According to optB88-vdW//rev-vdW-DF2, the reaction Mo(CH2CHCH2)Cp(CO)2* → Mo(cyclo[CCHCHCHCH])(CH2CHCH2)(CO)2* + H* on Mo(110) precovered with 9.1 CO per nm² (lateral cell area: 1.75 nm²) (remark: the same calculation in rev-vdW-DF2 missed its lab check on clean surfaces' barriers; the barrier may be far too high, as the path may not begin at the reactant's lowest pose) has an activation energy (E_a) relative to the adsorbed reactant state of 2.46 eV and a transition-state energy relative to that on the clean surface, both referenced to the gas phase of 3.51 eV.
According to rev-vdW-DF2, the elementary step Al(CH3)3Cl* + * → Al(CH3)2Cl* + CH3* on Ni(111) (remark: this method missed its lab check; a bond is so stretched that an adsorbate may be little more than its pieces; only an estimate, as no saddle converged) has an activation energy (E_a) relative to the adsorbed reactant state of 0.05 eV.
According to optB88-vdW//rev-vdW-DF2, Ni(CH2CHCH2)2* → Ni(CH2CHCH2)(CH2CHCH)* + H* on the Ni/Si-terminated NiSi(010) surface (lattice parameters b < a < c) (remark: the same calculation in rev-vdW-DF2 missed its lab check) has an activation energy (E_a) relative to the adsorbed reactant state of 1.06 eV and a transition-state level on the energy profile, with the gas-phase reactant as zero of -2.30 eV.
According to r²SCAN+rVV10//rev-vdW-DF2, SiHCl3* → SiCl3* + H* on Cl-precovered, Si-terminated NbSi2(10-12) (9.1 Cl/nm²) (lateral cell area: 1.53 nm²) (remark: the same calculation in rev-vdW-DF2 missed its lab check on clean surfaces' barriers; the surface itself rearranges; the layer rearranges into a lower form than its reference; an adsorbed state may be short-lived; the layer has a lower arrangement that the search missed; counts from the reactant's rearranged layer; the top may be too high, as its layer is in a higher form than the reactant's; the search may have missed a lower arrangement of the layer; may include a further rebuilding of the surface) has an activation energy (E_a) relative to the adsorbed reactant state of 1.89 eV.
According to r²SCAN+rVV10//rev-vdW-DF2, the reaction Al(N(CH3)2)3* → Al(N(CH3)2)2* + N(CH3)2* on Al/Ni-terminated NiAl(110) precovered with 12.2 Al per nm² (lateral cell area: 1.64 nm²) (remark: the same calculation in rev-vdW-DF2 missed its lab check on clean surfaces' barriers) has an activation energy (E_a) relative to the adsorbed reactant state of 0.69 eV, a transition-state level on the energy profile, with the gas-phase reactant as zero of -2.01 eV and a transition-state energy relative to that on the clean surface, both referenced to the gas phase of 0.00 eV.
According to rev-vdW-DF2, the PF(a) → F(a) + P(a) dissociation step on the Rh(100) facet (remark: this method missed its lab check) has an activation energy (E_a) relative to the adsorbed reactant state of 1.37 eV.
According to RPBE//rev-vdW-DF2, the reaction AlH(acac)* → Al(acac)* + H* on Al/Ru-terminated RuAl(110) (acac: acetylacetonate) (remark: the top lies below the separated reactants or products) has an activation energy (E_a) relative to the adsorbed reactant state of 0.08 eV.
According to rev-vdW-DF2, the reaction Ti(cyclo[CCHCHCHCH])(CH3)2(Cp)* → Ti(CH3)2(Cp)* + cyclo[CCHCHCHCH]* on Si/Ti-terminated Ti5Si3(0001) (remark: this method missed its lab check; the program warned about an electronic state; an adsorbate's ring lies on the surface, and has nearly left its metal) has an activation energy (E_a) relative to the adsorbed reactant state of 1.28 eV.
According to rev-vdW-DF2, the reaction H2O* → OH* + H* on Si-terminated IrSi(011) (axes b < a < c) precovered with 5.1 OH per nm² (lateral cell area: 1.57 nm²) (remark: this method missed its lab check on clean surfaces' barriers) has an activation energy (E_a) relative to the adsorbed reactant state of 1.02 eV and a transition-state level on the energy profile, with the gas-phase reactant as zero of 0.32 eV.
According to rev-vdW-DF2, the splitting of surface-bound Si2H6 into adsorbed SiH3SiH2 and one hydrogen adatom on the silicon-terminated (112) face of tetragonal MoSi2 precovered with 5.6 iodine atoms per square nanometer (lateral cell area: 1.24 nm²) (remark: this method missed its lab check on clean surfaces' barriers; the surface itself rearranges; the barrier may be far too high, as the path may not begin at the reactant's lowest pose; the layer rearranges into a higher form than its reference, and a lower one may exist; the search may have missed a lower arrangement of the layer) has an activation energy (E_a) relative to the adsorbed reactant state of 0.74 eV.
According to rev-vdW-DF2, the reaction Al(CH3CH(CH2)CH3)I* → Al(CH3CH(CH2)CH3)* + I* on Al/Cu-terminated η2-CuAl(001) (axes b < c < a) (remark: this method missed its lab check) has an activation energy (E_a) relative to the adsorbed reactant state of 0.17 eV.
According to rev-vdW-DF2, the reaction CH3NC(CH)N* → CH3NCCH* + N* on Al/Cu-terminated θ-CuAl2(101) (remark: this method missed its lab check; the surface itself rearranges) has an activation energy (E_a) relative to the adsorbed reactant state of 1.18 eV.
According to RPBE//rev-vdW-DF2, the reaction Hf(NH)Br3* → Hf(NH)Br2* + Br* on Hf/N-terminated HfN(100) has an activation energy (E_a) relative to the adsorbed reactant state of 0.66 eV.
According to RPBE//rev-vdW-DF2, the reaction CH3CH2OH* → CH3CH2O* + H* on Ru(0001) precovered with 1.3 hfac per nm² (1.59 nm² cell, hfac: hexafluoroacetylacetonate) (remark: the barrier may be too high, as the path starts above the reactants' lowest state) has an activation energy (E_a) relative to the adsorbed reactant state of 1.28 eV and an E_a of the reverse step, with the products adsorbed apart as the reference of 1.68 eV.
According to r²SCAN+rVV10//rev-vdW-DF2, CH3CH2I* → CH3CHI* + H* on Ir(111) already carrying 2.9 × 10¹⁴ CH2CHCH2/cm² (lateral cell area: 1.03 nm²) (remark: the same calculation in rev-vdW-DF2 missed its lab check on clean surfaces' barriers; the layer rearranges into a higher form than its reference, and a lower one may exist) has an activation energy (E_a) relative to the adsorbed reactant state of 0.98 eV, an E_a of the reverse step, with the products adsorbed apart as the reference of 1.27 eV and a transition-state energy relative to that on the clean surface, both referenced to the gas phase of 0.62 eV.
At the RPBE//rev-vdW-DF2 level, the SiH3N(CH3)2* → N(CH3)2* + SiH3* step on Si-terminated tetragonal-phase WSi2(112) at an F pre-coverage of 14.5 nm⁻² (lateral cell area: 1.24 nm²) (remark: the surface itself rearranges; the layer rearranges into a higher form than its reference, and a lower one may exist; the layer has a lower arrangement that the search missed; the barrier may be too high, as the path starts above the reactants' lowest state; may include a further rebuilding of the surface; the reactant is unbound in this method, so this means little) shows an activation energy (E_a) relative to the adsorbed reactant state of 3.00 eV.
At the optB88-vdW//rev-vdW-DF2 level, the reaction CH2CHNH2* → CHCHNH2* + H* on Co/Si-terminated CoSi2(110) (remark: the same calculation in rev-vdW-DF2 missed its lab check) shows an activation energy (E_a) relative to the adsorbed reactant state of 1.04 eV and a transition-state level on the energy profile, with the gas-phase reactant as zero of -0.51 eV.
According to rev-vdW-DF2, the reaction NiCp(NO)* → Ni(Cp)* + NO* on Ni-terminated δ-Ni2Si(100) (axes b < a < c) precovered with 5.7 CH3 per nm² (lateral cell area: 1.05 nm²) (remark: this method missed its lab check on clean surfaces' barriers; the layer rearranges into a higher form than its reference, and a lower one may exist; DFT didn't follow the whole path) has an activation energy (E_a) relative to the adsorbed reactant state of 0.82 eV and a transition-state level on the energy profile, with the gas-phase reactant as zero of -0.65 eV.
According to RPBE//rev-vdW-DF2, the reaction AlH2(MeCp)* → AlH(MeCp)* + H* on Al-terminated D023-ZrAl3(110) has an activation energy (E_a) relative to the adsorbed reactant state of 0.36 eV and a transition-state level on the energy profile, with the gas-phase reactant as zero of -1.18 eV.
At the optB88-vdW//rev-vdW-DF2 level, the reaction Mo(CH3C(CH2)(CH3)N)((CH3)3CN)(N(CH3)2)2* → Mo((CH3)3CN)(N(CH3)2)2* + CH3C(CH2)(CH3)N* on Si-terminated Mo5Si3(110) (remark: the same calculation in rev-vdW-DF2 missed its lab check) shows an activation energy (E_a) relative to the adsorbed reactant state of 0.99 eV.
According to RPBE//rev-vdW-DF2, the reaction SiH3N(CH3)2* → N(CH3)2* + SiH3* on Si-terminated C54-TiSi2(111) precovered with 3.9 (Cp) per nm² (lateral cell area: 1.82 nm²) (remark: it may split as it lands; the layer has a lower arrangement that the search missed; the surface itself rearranges; the layer rearranges into a higher form than its reference, and a lower one may exist; getting through the layer probably has a higher barrier; the reactant is unbound in this method, so this means little) has an activation energy (E_a) relative to the adsorbed reactant state of 1.94 eV.
According to optB88-vdW//rev-vdW-DF2, the surface reaction Ti(CH3CH(CH3)OH)(NH2)(ads) → Ti(NH2)(ads) + CH3CH(CH3)OH(ads) on TiN(100) with mixed N/Ti termination (remark: the same calculation in rev-vdW-DF2 missed its lab check; only an estimate, as no saddle converged) has an activation energy (E_a) relative to the adsorbed reactant state of 0.50 eV.
According to RPBE//rev-vdW-DF2, N(CH3)2 loss from adsorbed Al(N(CH3)2)(Cp) to give Al(Cp)* + N(CH3)2* on Al-terminated Ni2Al3(10-11) has an activation energy (E_a) relative to the adsorbed reactant state of 0.26 eV.
At the r²SCAN+rVV10//rev-vdW-DF2 level, the reaction Si2Cl6* → SiCl2SiCl3* + Cl* on Si-terminated PtSi(011) (axes b < a < c) precovered with 5.7 Cl per nm² (lateral cell area: 1.58 nm²) (remark: the same calculation in rev-vdW-DF2 missed its lab check on clean surfaces' barriers; the surface itself rearranges; DFT didn't follow the whole path) shows an activation energy (E_a) relative to the adsorbed reactant state of 2.43 eV and a transition-state level on the energy profile, with the gas-phase reactant as zero of 2.06 eV.